Simulation summary

reaction MoH2Cp2* + O* → MoH2(Cp)* + cyclo[CH(O)CHCHCHCH]* on Mo(110) precovered with 6.8 O per nm², 1.75 nm² cell by harmonic transition-state theory on optB88-vdW//rev-vdW-DF2 (remark: the same calculation in rev-vdW-DF2 missed its lab check on clean surfaces' barriers; the saddle has no imaginary mode on a rigid slab; the barrier may be too low, as DFT didn't follow the whole path; DFT didn't follow the whole path; may be too fast, as any rise to the separated fragments isn't counted) => log10 of the forward rate constant in s⁻¹ (200 °C, per site at unit coverages) -1.5, log10 of the forward rate constant in s⁻¹ (300 °C, per site at unit coverages) 1.0, log10 of the forward rate constant in s⁻¹ (400 °C, per site at unit coverages) 2.9
the reaction CH3NCH2* → CH3NCH* + H* on Si-terminated NiSi2(111) by harmonic transition-state theory on RPBE//rev-vdW-DF2 => log10 of the forward rate constant in s⁻¹ (200 °C) 4.9, log10 of the forward rate constant in s⁻¹ (300 °C) 6.3, log10 of the forward rate constant in s⁻¹ (400 °C) 7.4, log10 of the backward rate constant in s⁻¹ (300 °C, per site at unit coverages) 8.7, log10 of the reaction probability per collision from the gas (300 °C) -6.5
the reaction AlH(CH3)* → Al(CH3)* + H* on Al-terminated RuAl(100) by harmonic transition-state theory on optB88-vdW//rev-vdW-DF2 (remark: the same calculation in rev-vdW-DF2 missed its lab check on barriers) => log10 of the forward rate constant in s⁻¹ (200 °C) 3.6, log10 of the forward rate constant in s⁻¹ (300 °C) 5.2, log10 of the forward rate constant in s⁻¹ (400 °C) 6.3, log10 of the backward rate constant in s⁻¹ (300 °C, per site at unit coverages) 11.0
CH3CH(CH2)CH3 ligand dissociation on Al/Ni-terminated NiAl(110) (Al(CH3CH(CH2)CH3)F* → AlF* + CH3CH(CH2)CH3*) by harmonic transition-state theory on RPBE//rev-vdW-DF2 => log10 of the forward rate constant in s⁻¹ (200 °C) 1.1, log10 of the forward rate constant in s⁻¹ (300 °C) 3.1, log10 of the forward rate constant in s⁻¹ (400 °C) 4.5, log10 of the backward rate constant in s⁻¹ (300 °C, per site at unit coverages) 10.0
the reaction WO2Cl2* + H* → WO2Cl* + HCl* on W(110) by harmonic transition-state theory on rev-vdW-DF2 (remark: this method missed its lab check on barriers; a pose with a barely broken bond is lower; probably too high; no saddle, and the path may rise further) => log10 of the forward rate constant in s⁻¹ (200 °C, per site at unit coverages) -7.3, log10 of the forward rate constant in s⁻¹ (300 °C, per site at unit coverages) -3.4, log10 of the forward rate constant in s⁻¹ (400 °C, per site at unit coverages) -0.6
the reaction CH3CH2OH* + Cl* → CH3CH2O* + HCl* on Ru(0001) by harmonic transition-state theory on RPBE//rev-vdW-DF2 => log10 of the forward rate constant in s⁻¹ (200 °C, per site at unit coverages) -3.9, log10 of the forward rate constant in s⁻¹ (300 °C, per site at unit coverages) -0.8, log10 of the forward rate constant in s⁻¹ (400 °C, per site at unit coverages) 1.4, log10 of the backward rate constant in s⁻¹ (300 °C, per site at unit coverages) 8.3
HF* → F* + H* on Si-terminated NbSi2(10-12) by harmonic transition-state theory on optB88-vdW//rev-vdW-DF2 (remark: the same calculation in rev-vdW-DF2 missed its lab check on barriers) => log10 of the forward rate constant in s⁻¹ (200 °C) 11.2, log10 of the forward rate constant in s⁻¹ (300 °C) 11.2, log10 of the forward rate constant in s⁻¹ (400 °C) 11.2, log10 of the backward rate constant in s⁻¹ (300 °C, per site at unit coverages) -0.8, log10 of the reaction probability per collision from the gas (300 °C) -0.9
splitting of surface-bound MoCl into surface-bound Mo and Cl on (112)-oriented, Si-terminated tetragonal MoSi2 predosed with oxygen to a surface density of 12.1 atoms/nm², 1.24 nm² cell by harmonic transition-state theory on optB88-vdW//rev-vdW-DF2 (remark: the same calculation in rev-vdW-DF2 missed its lab check on clean surfaces' barriers; the surface itself rearranges; the layer rearranges into a higher form than its reference, and a lower one may exist; an adsorbed atom has sunk below the surface; the layer has a lower arrangement that the search missed; the saddle has no imaginary mode on a rigid slab; may include a further rebuilding of the surface) => log10 of the forward rate constant in s⁻¹ (200 °C) 11.6, log10 of the forward rate constant in s⁻¹ (300 °C) 11.8, log10 of the forward rate constant in s⁻¹ (400 °C) 11.9, log10 of the backward rate constant in s⁻¹ (300 °C, per site at unit coverages) 6.0
surface dissociation step Hf(NH2)Cl3* + * → Hf(NH)Cl3* + H* on Hf/N-terminated HfN(100) by harmonic transition-state theory on rev-vdW-DF2 (remark: this method missed its lab check on barriers; the program warned about an electronic state) => log10 of the forward rate constant in s⁻¹ (200 °C) -0.1, log10 of the forward rate constant in s⁻¹ (300 °C) 2.2, log10 of the forward rate constant in s⁻¹ (400 °C) 3.8, log10 of the backward rate constant in s⁻¹ (300 °C, per site at unit coverages) -1.5
reaction Co(tmeda)Cl2* + Si* → Co(tmeda)Cl* + SiCl* on Co/Si-terminated CoSi(100), tmeda: tetramethylethylenediamine by harmonic transition-state theory on r2SCAN+rVV10//rev-vdW-DF2 (remark: the same calculation in rev-vdW-DF2 missed its lab check on barriers; the energy of spin polarization is rev-vdW-DF2's; the slab's lower magnetic state isn't used) => log10 of the forward rate constant in s⁻¹ (200 °C, per site at unit coverages) 8.2, log10 of the forward rate constant in s⁻¹ (300 °C, per site at unit coverages) 9.0, log10 of the forward rate constant in s⁻¹ (400 °C, per site at unit coverages) 9.6
surface reaction CF2O_ads → CF2_ads + O_ads on single-crystal Ir(211) by harmonic transition-state theory on optB88-vdW//rev-vdW-DF2 (remark: the same calculation in rev-vdW-DF2 missed its lab check on barriers) => log10 of the forward rate constant in s⁻¹ (200 °C) 4.3, log10 of the forward rate constant in s⁻¹ (300 °C) 5.8, log10 of the forward rate constant in s⁻¹ (400 °C) 6.8, log10 of the backward rate constant in s⁻¹ (300 °C, per site at unit coverages) 0.6, log10 of the reaction probability per collision from the gas (300 °C) -1.6
*SiF2 → *SiF + *F on Mo3Si(110) (Si-terminated) by harmonic transition-state theory on RPBE//rev-vdW-DF2 => log10 of the forward rate constant in s⁻¹ (200 °C) 5.4, log10 of the forward rate constant in s⁻¹ (300 °C) 6.6, log10 of the forward rate constant in s⁻¹ (400 °C) 7.4, log10 of the backward rate constant in s⁻¹ (300 °C, per site at unit coverages) 7.8, log10 of the reaction probability per collision from the gas (300 °C) 0.0
dissociation of adsorbed P2 into 2 adsorbed P atoms on Al/Ir-terminated IrAl(110) by harmonic transition-state theory on RPBE//rev-vdW-DF2 (remark: an adsorbate's atoms are at most weakly bonded to each other; no saddle, and the path may rise further) => log10 of the forward rate constant in s⁻¹ (200 °C) 12.2, log10 of the forward rate constant in s⁻¹ (300 °C) 12.3, log10 of the forward rate constant in s⁻¹ (400 °C) 12.3
breakdown of CHC(O)O already adsorbed on rhodium (211) into CO2* and CH* by harmonic transition-state theory on rev-vdW-DF2 (remark: this method missed its lab check on barriers) => log10 of the forward rate constant in s⁻¹ (200 °C) 6.4, log10 of the forward rate constant in s⁻¹ (300 °C) 7.6, log10 of the forward rate constant in s⁻¹ (400 °C) 8.4, log10 of the backward rate constant in s⁻¹ (300 °C, per site at unit coverages) 1.0
conversion of adsorbed Si2H6 and adsorbed chlorine into adsorbed SiH3SiH2 and adsorbed HCl on Ni/Si-terminated NiSi(111) by harmonic transition-state theory on optB88-vdW//rev-vdW-DF2 (remark: the same calculation in rev-vdW-DF2 missed its lab check on barriers) => log10 of the forward rate constant in s⁻¹ (200 °C, per site at unit coverages) 1.5, log10 of the forward rate constant in s⁻¹ (300 °C, per site at unit coverages) 3.6, log10 of the forward rate constant in s⁻¹ (400 °C, per site at unit coverages) 5.1, log10 of the backward rate constant in s⁻¹ (300 °C, per site at unit coverages) 5.7
scission of CHNH2* into CHNH* and H* on γ-TiAl(110) terminated by Al by harmonic transition-state theory on r2SCAN+rVV10//rev-vdW-DF2 (remark: the same calculation in rev-vdW-DF2 missed its lab check on barriers; the slab's lower magnetic state isn't used) => log10 of the forward rate constant in s⁻¹ (200 °C) 3.3, log10 of the forward rate constant in s⁻¹ (300 °C) 5.0, log10 of the forward rate constant in s⁻¹ (400 °C) 6.2, log10 of the backward rate constant in s⁻¹ (300 °C, per site at unit coverages) -1.6
the reaction Mo(HCl)(NH)Cl2* → Mo(NH)Cl2* + HCl* on Mo/N-terminated β-Mo2N(001) by harmonic transition-state theory on RPBE//rev-vdW-DF2 => log10 of the forward rate constant in s⁻¹ (200 °C) 13.0, log10 of the forward rate constant in s⁻¹ (300 °C) 13.1, log10 of the forward rate constant in s⁻¹ (400 °C) 13.1, log10 of the backward rate constant in s⁻¹ (300 °C, per site at unit coverages) 10.5
reaction Ni(CH3N(CH3)CH2C(CH3)O)(dmap)* → Ni(dmap)* + CH3N(CH3)CH2C(CH3)O* on Ni-terminated δ-Ni2Si(100) (axes b < a < c), dmap: 1-dimethylamino-2-propoxide by harmonic transition-state theory on RPBE//rev-vdW-DF2 (remark: the surface itself rearranges; the barrier may be too low, as DFT didn't follow the whole path; the barrier may be far too high, as the path may not begin at the reactant's lowest pose) => log10 of the forward rate constant in s⁻¹ (200 °C) 11.1, log10 of the forward rate constant in s⁻¹ (300 °C) 11.4, log10 of the forward rate constant in s⁻¹ (400 °C) 11.6, log10 of the backward rate constant in s⁻¹ (300 °C, per site at unit coverages) 1.0
reaction CH3NH2* → CH3NH* + H* on Si-terminated ZrSi2(021) (axes c < a < b) by harmonic transition-state theory on RPBE//rev-vdW-DF2 => log10 of the forward rate constant in s⁻¹ (200 °C) 5.0, log10 of the forward rate constant in s⁻¹ (300 °C) 6.4, log10 of the forward rate constant in s⁻¹ (400 °C) 7.3, log10 of the backward rate constant in s⁻¹ (300 °C, per site at unit coverages) -2.4, log10 of the reaction probability per collision from the gas (300 °C) -7.1
elementary step CHCC* → CH* + C2* on θ-CuAl2(001) with Al termination by harmonic transition-state theory on r2SCAN+rVV10//rev-vdW-DF2 (remark: the same calculation in rev-vdW-DF2 missed its lab check on barriers; the surface itself rearranges) => log10 of the forward rate constant in s⁻¹ (200 °C) 0.2, log10 of the forward rate constant in s⁻¹ (300 °C) 2.4, log10 of the forward rate constant in s⁻¹ (400 °C) 4.0
the reaction Rh(C2H4)F5* → RhF5* + C2H4* on Al/Rh-terminated RhAl(110) by harmonic transition-state theory on optB88-vdW//rev-vdW-DF2 (remark: the same calculation in rev-vdW-DF2 missed its lab check on barriers; only an estimate, as no saddle converged; further bonds break past the saddle) => log10 of the forward rate constant in s⁻¹ (200 °C) 3.3, log10 of the forward rate constant in s⁻¹ (300 °C) 5.2, log10 of the forward rate constant in s⁻¹ (400 °C) 6.6, log10 of the backward rate constant in s⁻¹ (300 °C, per site at unit coverages) -6.5
decomposition of adsorbed BHN(C(CH3)(NCH(CH3)2))(CH(CH3)2) to adsorbed BN(C(CH3)(NCH(CH3)2))(CH(CH3)2) and adsorbed H on Cu(111) by harmonic transition-state theory on rev-vdW-DF2 (remark: this method missed its lab check on barriers) => log10 of the forward rate constant in s⁻¹ (200 °C) 10.8, log10 of the forward rate constant in s⁻¹ (300 °C) 11.2, log10 of the forward rate constant in s⁻¹ (400 °C) 11.6, log10 of the backward rate constant in s⁻¹ (300 °C, per site at unit coverages) 10.0
surface reaction CNHC_ads → CNC_ads + H_ads on single-crystal Ni(111) by harmonic transition-state theory on r2SCAN+rVV10//rev-vdW-DF2 (remark: the same calculation in rev-vdW-DF2 missed its lab check on barriers) => log10 of the forward rate constant in s⁻¹ (200 °C) 0.7, log10 of the forward rate constant in s⁻¹ (300 °C) 2.9, log10 of the forward rate constant in s⁻¹ (400 °C) 4.4, log10 of the backward rate constant in s⁻¹ (300 °C, per site at unit coverages) -0.2
Ir(C2H4)2 dissociation into Ir(C2H4) and C2H4 on the Si-terminated (011) surface of IrSi (lattice axes b < a < c) by harmonic transition-state theory on optB88-vdW//rev-vdW-DF2 (remark: the same calculation in rev-vdW-DF2 missed its lab check on barriers; only an estimate, as no saddle converged) => log10 of the forward rate constant in s⁻¹ (200 °C) 3.8, log10 of the forward rate constant in s⁻¹ (300 °C) 5.8, log10 of the forward rate constant in s⁻¹ (400 °C) 7.3, log10 of the backward rate constant in s⁻¹ (300 °C, per site at unit coverages) 6.8
bond scission in adsorbed SiClF2 yielding SiClF* + F* on the Si/Ti-terminated (131) plane of the C54 polymorph of TiSi2 (Miller indices for a < b < c) by harmonic transition-state theory on optB88-vdW//rev-vdW-DF2 (remark: the same calculation in rev-vdW-DF2 missed its lab check on barriers) => log10 of the forward rate constant in s⁻¹ (200 °C) 7.9, log10 of the forward rate constant in s⁻¹ (300 °C) 8.7, log10 of the forward rate constant in s⁻¹ (400 °C) 9.3, log10 of the backward rate constant in s⁻¹ (300 °C, per site at unit coverages) 4.2
the reaction Ti(N(CH3)2)2(NH2)Cl* → Ti(N(CH3)2)2(NH)Cl* + H* on N/Ti-terminated TiN(100) by harmonic transition-state theory on r2SCAN+rVV10//rev-vdW-DF2 (remark: the same calculation in rev-vdW-DF2 missed its lab check on barriers) => log10 of the forward rate constant in s⁻¹ (200 °C) 1.7, log10 of the forward rate constant in s⁻¹ (300 °C) 3.6, log10 of the forward rate constant in s⁻¹ (400 °C) 5.0, log10 of the backward rate constant in s⁻¹ (300 °C, per site at unit coverages) 4.7
the reaction SiF2N(CH3)2* → N(CH3)2* + SiF2* on Si-terminated TaSi2(10-12) by harmonic transition-state theory on RPBE//rev-vdW-DF2 => log10 of the forward rate constant in s⁻¹ (200 °C) 6.6, log10 of the forward rate constant in s⁻¹ (300 °C) 7.9, log10 of the forward rate constant in s⁻¹ (400 °C) 8.8, log10 of the backward rate constant in s⁻¹ (300 °C, per site at unit coverages) 12.0
reaction Ta((CH3)3CN)(N(CH3)2)2(NH)* → Ta((CH3)3CN)(N(CH3)2)2* + NH* on N-terminated ε-TaN(10-11) by harmonic transition-state theory on RPBE//rev-vdW-DF2 => log10 of the forward rate constant in s⁻¹ (200 °C) -0.1, log10 of the forward rate constant in s⁻¹ (300 °C) 1.9, log10 of the forward rate constant in s⁻¹ (400 °C) 3.4, log10 of the backward rate constant in s⁻¹ (300 °C, per site at unit coverages) -4.7
the reaction AlClI3* → AlI3* + Cl* on Al/Co-terminated CoAl(110) by harmonic transition-state theory on optB88-vdW//rev-vdW-DF2 (remark: the same calculation in rev-vdW-DF2 missed its lab check on barriers; a lower path, on which other bonds change too, may exist; the saddle is mainly another motion than the bond's breaking) => log10 of the forward rate constant in s⁻¹ (200 °C) 6.1, log10 of the forward rate constant in s⁻¹ (300 °C) 7.2, log10 of the forward rate constant in s⁻¹ (400 °C) 7.9
reaction Ru(acac)3* → Ru(acac)2* + acac* on Ru/Si-terminated CsCl-type RuSi(110), acac: acetylacetonate by harmonic transition-state theory on optB88-vdW//rev-vdW-DF2 (remark: the same calculation in rev-vdW-DF2 missed its lab check on barriers; DFT didn't follow the whole path) => log10 of the forward rate constant in s⁻¹ (200 °C) 9.3, log10 of the forward rate constant in s⁻¹ (300 °C) 10.1, log10 of the forward rate constant in s⁻¹ (400 °C) 10.6, log10 of the backward rate constant in s⁻¹ (300 °C, per site at unit coverages) -3.5, log10 of the reaction probability per collision from the gas (300 °C) -1.6